Calculated properties

Within r²SCAN, LaIrS3 in Cmcm is found to have a density of 7.28 g/cm³, an energy above competing phases of 65 meV/atom and a cohesive energy of 5.43 eV/atom.
NaPb2SbTe4 in C2/m, monoclinic was studied in r2SCAN+rVV10, where its density equals 6.80 g/cm³, its energy above competing phases equals 3 meV/atom and its cohesive energy equals 3.03 eV/atom.
Pt5InP in P4/mmm was studied in r²SCAN, where its density equals 16.88 g/cm³, its energy above competing phases equals -26 meV/atom, its cohesive energy equals 5.39 eV/atom and its states at Fermi level equals 0.18 per eV per atom.
MgBe2Cl6 in C2/m, monoclinic was studied in r2SCAN+rVV10, where its density equals 2.25 g/cm³, its energy above competing phases equals 41 meV/atom and its cohesive energy equals 3.78 eV/atom.